rhombohedral Al3 Ga2 N4 P1 (space group R3m) / DFT-r2SCAN / cell parameter a 3.252 Å / unit-cell parameter c 40.68 Å